1. Cs2KSb (F-43m), element: K: PBEsol, harmonic PBEsol frequency of the lowest zone-center optical mode (imaginary shown as negative) 46 1/cm, highest Γ-point phonon frequency without LO-TO splitting (PBEsol) 94 1/cm, lowest cell-doubling zone-boundary phonon frequency from PBEsol (imaginary frequencies given as negative) -2 1/cm, maximum lattice vibrational frequency at the PBEsol level 106 1/cm
2. Rb₂P₂S₆ (#71), element: Rb: PBEsol, harmonic PBEsol frequency of the lowest zone-center optical mode (imaginary shown as negative) 43 1/cm, highest Γ-point phonon frequency without LO-TO splitting (PBEsol) 653 1/cm, lowest cell-doubling zone-boundary phonon frequency from PBEsol (imaginary frequencies given as negative) 6 1/cm, GGA-PBEsol frequency of the leading phonon instability (negative, 0 if absent) 0 1/cm, maximum lattice vibrational frequency at the PBEsol level 680 1/cm, centroid of the PBEsol phonon density of states 221 1/cm
3. TlCsI₂ (#123), element: Tl: PBEsol, harmonic PBEsol frequency of the lowest zone-center optical mode (imaginary shown as negative) 12 1/cm, highest Γ-point phonon frequency without LO-TO splitting (PBEsol) 79 1/cm, lowest cell-doubling zone-boundary phonon frequency from PBEsol (imaginary frequencies given as negative) 9 1/cm, GGA-PBEsol frequency of the leading phonon instability (negative, 0 if absent) 0 1/cm, maximum lattice vibrational frequency at the PBEsol level 94 1/cm, centroid of the PBEsol phonon density of states 47 1/cm
4. CuCs₂Sb (#63), element: Cu: PBEsol, harmonic PBEsol frequency of the lowest zone-center optical mode (imaginary shown as negative) 33 1/cm, highest Γ-point phonon frequency without LO-TO splitting (PBEsol) 245 1/cm, lowest cell-doubling zone-boundary phonon frequency from PBEsol (imaginary frequencies given as negative) 14 1/cm, GGA-PBEsol frequency of the leading phonon instability (negative, 0 if absent) 0 1/cm, maximum lattice vibrational frequency at the PBEsol level 248 1/cm, centroid of the PBEsol phonon density of states 75 1/cm
5. KInS2 (I-42d), element: K: PBEsol, harmonic PBEsol frequency of the lowest zone-center optical mode (imaginary shown as negative) 58 1/cm, highest Γ-point phonon frequency without LO-TO splitting (PBEsol) 336 1/cm, lowest cell-doubling zone-boundary phonon frequency from PBEsol (imaginary frequencies given as negative) -48 1/cm, GGA-PBEsol frequency of the leading phonon instability (negative, 0 if absent) -48 1/cm, maximum lattice vibrational frequency at the PBEsol level 361 1/cm
6. In₂BaTe₄ (#97), element: Ba: harmonic phonons (PBEsol, with r²SCAN's Born charges) PBEsol frequency of the lowest zone-center optical mode (imaginary shown as negative) 29 1/cm, highest Γ-point phonon frequency without LO-TO splitting (PBEsol) 188 1/cm, lowest cell-doubling zone-boundary phonon frequency from PBEsol (imaginary frequencies given as negative) 26 1/cm, GGA-PBEsol frequency of the leading phonon instability (negative, 0 if absent) 0 1/cm, maximum lattice vibrational frequency at the PBEsol level 189 1/cm, centroid of the PBEsol phonon density of states 93 1/cm
7. NaCuSe (P4/nmm), element: Cu: PBEsol, harmonic PBEsol frequency of the lowest zone-center optical mode (imaginary shown as negative) 49 1/cm, highest Γ-point phonon frequency without LO-TO splitting (PBEsol) 188 1/cm, lowest cell-doubling zone-boundary phonon frequency from PBEsol (imaginary frequencies given as negative) 31 1/cm, GGA-PBEsol frequency of the leading phonon instability (negative, 0 if absent) 0 1/cm, maximum lattice vibrational frequency at the PBEsol level 204 1/cm, centroid of the PBEsol phonon density of states 127 1/cm
8. RbSbCl6 (R-3), element: Rb: PBEsol, harmonic PBEsol frequency of the lowest zone-center optical mode (imaginary shown as negative) 30 1/cm, highest Γ-point phonon frequency without LO-TO splitting (PBEsol) 320 1/cm, lowest cell-doubling zone-boundary phonon frequency from PBEsol (imaginary frequencies given as negative) 11 1/cm, GGA-PBEsol frequency of the leading phonon instability (negative, 0 if absent) 0 1/cm, maximum lattice vibrational frequency at the PBEsol level 344 1/cm, centroid of the PBEsol phonon density of states 146 1/cm
9. Bi₂BaRb₄ (#160), element: Ba: PBEsol, harmonic PBEsol frequency of the lowest zone-center optical mode (imaginary shown as negative) 32 1/cm, highest Γ-point phonon frequency without LO-TO splitting (PBEsol) 94 1/cm, lowest cell-doubling zone-boundary phonon frequency from PBEsol (imaginary frequencies given as negative) 11 1/cm, GGA-PBEsol frequency of the leading phonon instability (negative, 0 if absent) 0 1/cm, maximum lattice vibrational frequency at the PBEsol level 98 1/cm, centroid of the PBEsol phonon density of states 57 1/cm